crystal  space group  system  theory  remark  result
MgHgTe2  P4/mmm  -  PBEsol  -  density of states within about 0.4 eV of the Fermi energy 0.335 states/eV per atom
NbW2MoSe8  P-6m2  -  PBE  -  density of states within about 0.4 eV of the Fermi energy 0.217 states/eV per atom
ZrTi2VSi8  Pmm2  -  WC  -  density of states within about 0.4 eV of the Fermi energy 0.424 states/eV per atom
Ta6CN5  P2/m  at 6 GPa  PBEsol  -  density of states within about 0.4 eV of the Fermi energy 0.370 states/eV per atom
PbSi7C4Ge4  P3m1  at 2.5 GPa  PBE  -  density of states within about 0.4 eV of the Fermi energy 0.265 states/eV per atom
In3NAsSb  P3m1  -  PBEsol  -  density of states within about 0.4 eV of the Fermi energy 0.154 states/eV per atom
Ru3RhCo2Al6  Cm  (001) plane strained biaxially by -3.6%  PW91  doubtful  density of states within about 0.4 eV of the Fermi energy 0.430 states/eV per atom
Ti6Co3Al7  Pmm2  10 GPa  PBEsol  -  density of states within about 0.4 eV of the Fermi energy 0.866 states/eV per atom; max. atomic spin moment ms 0.002 μ_B
Ti3MoAl8  Imm2  +3% biaxial strain in the (001) plane  PBEsol  -  density of states within about 0.4 eV of the Fermi energy 0.592 states/eV per atom; strain energy 17.28 meV per atom; ⟨σ∥⟩ (tension positive) 5.538 GPa
Fe13Sn3  Pm-3m  -  PBE  -  density of states within about 0.4 eV of the Fermi energy 0.868 states/eV per atom; spin polarization around the Fermi energy -24.19 %; max. atomic spin moment ms 2.620 μ_B
As3Ga3N4Sb2  P3m1  -  LDA  -  density of states within about 0.4 eV of the Fermi energy 0.333 states/eV per atom
PdWS4  Imma  -  PBE  -  density of states within about 0.4 eV of the Fermi energy 0.531 states/eV per atom
FeNiO2  Imma  -  LDA  -  density of states within about 0.4 eV of the Fermi energy 1.075 states/eV per atom; spin polarization around the Fermi energy -62.43 %; max. atomic spin moment ms 3.739 μ_B
CaGa2  P63/mmc  -  rev-vdW-DF2  -  density of states within about 0.4 eV of the Fermi energy 0.149 states/eV per atom
FeCo2NiSi8  P4/mmm  at 4 GPa  PBE  -  density of states within about 0.4 eV of the Fermi energy 0.365 states/eV per atom
Mo3SnS8  Imm2  -  PBE+D3(BJ)  -  density of states within about 0.4 eV of the Fermi energy 0.220 states/eV per atom
Sc3Y2AlN6  C2/m  lattice parameters set to Sc3In2AlN6 values  PBEsol  -  density of states within about 0.4 eV of the Fermi energy 0.034 states/eV per atom
Ba2LaAg3O6  P4/mmm  +4.5% biaxial strain in the (110) plane, other dimensions held  PBEsol  doubtful  density of states within about 0.4 eV of the Fermi energy 0.217 states/eV per atom
MoSTe  F-43m  -  PW91  -  density of states within about 0.4 eV of the Fermi energy 0.699 states/eV per atom
TaWS2Se2  P3m1  +1.2% uniaxial strain along [1-100]  LDA  doubtful: the average over energy may be far from the value at the Fermi level itself, and can even change the other way  density of states within about 0.4 eV of the Fermi energy 0.354 states/eV per atom
RhCo2  P-6m2  -  WC  -  density of states within about 0.4 eV of the Fermi energy 1.144 states/eV per atom; spin polarization around the Fermi energy -26.21 %; max. atomic spin moment ms 1.966 μ_B
W2CrO9  Cmmm  lattice parameters set to W2MoO9 values  PBE  doubtful  density of states within about 0.4 eV of the Fermi energy 0.267 states/eV per atom
ZrPb3S4Se4  P3m1  lattice parameters set to ZrSn3S4Se4 values  PBE+D3(BJ)  -  density of states within about 0.4 eV of the Fermi energy 0.369 states/eV per atom
Pd2Ni6GeSi3  Pm  -  vdW-DF-C09  doubtful: the average over energy may be far from the value at the Fermi level itself, and can even change the other way  density of states within about 0.4 eV of the Fermi energy 0.374 states/eV per atom
Zr4SSeTe6  Pm  -  rev-vdW-DF2  doubtful  density of states within about 0.4 eV of the Fermi energy 0.492 states/eV per atom
Ge4S5Te3  Cm  -  PBEsol  -  density of states within about 0.4 eV of the Fermi energy 0.380 states/eV per atom
RuNbO4  P21/c  -  AM05  -  density of states within about 0.4 eV of the Fermi energy 0.318 states/eV per atom
NbW2MoS8  P3m1  -1% biaxial strain in the (0001) plane  PBE+D3(BJ)  -  density of states within about 0.4 eV of the Fermi energy 0.188 states/eV per atom; strain energy 3.368 meV per atom; ⟨σ∥⟩ (tension positive) -2.929 GPa
Pd3Ni5Si8  Pm  +1.5% biaxial strain in the (010) plane  PBE  -  density of states within about 0.4 eV of the Fermi energy 0.313 states/eV per atom; strain energy 1.788 meV per atom; ⟨σ∥⟩ (tension positive) 1.004 GPa
MnFePtCo  Pmmm  -  PBEsol  doubtful: the average over energy may be far from the value at the Fermi level itself, and can even change the other way  density of states within about 0.4 eV of the Fermi energy 1.208 states/eV per atom
Ti3Mo3Al2C4  P3m1  7.5 GPa  PBE  -  density of states within about 0.4 eV of the Fermi energy 0.410 states/eV per atom
TaMnFe  Amm2  -1% [100] uniaxial strain  PBEsol  -  density of states within about 0.4 eV of the Fermi energy 1.284 states/eV per atom; spin polarization around the Fermi energy -1.24 %; max. atomic spin moment ms 0.599 μ_B; strain energy 1.444 meV per atom; σ (uniaxial, tension positive) -3.448 GPa